According to r²SCAN, Zn6GeO8 [Fm-3m, No. 225] (6 GPa) has a cell length a of 9.177 Å, a mass per unit volume of 5.096 g/cm^3, a mean NN distance of 1.954 Å and an average distance from the Zn site to its 4 nearest neighbors of 1.941 Å.
According to r²SCAN, V5Te4 [I4/m] (at 1.5 GPa) (remark: doubtful) has a cell length a of 10.13 Å, a unit-cell parameter c of 3.928 Å, a mass per unit volume of 6.298 g/cm^3, a mean NN distance of 2.786 Å, a minimum first-shell distance around V of 2.781 Å and a longest V–neighbour distance in the first coordination sphere of 2.875 Å.
At the r²SCAN level, ordered In0.75Ga0.25P0.75As0.25 [P3m1, No. 156] shows a cell length a of 4.122 Å, a unit-cell parameter c of 13.62 Å, a mass per unit volume of 4.824 g/cm^3 and a mean NN distance of 2.498 Å.
At the PBEsol level, Mn3GaVSe8 [R3m, No. 160] (ε_biax = -1% in the (0001) plane) (remark: doubtful) shows a cell length a of 7.065 Å, a unit-cell parameter c of 16.94 Å, a mass per unit volume of 6.240 g/cm^3, a mean NN distance of 2.376 Å, a minimum first-shell distance around Mn of 2.369 Å and a longest Mn–neighbour distance in the first coordination sphere of 2.857 Å.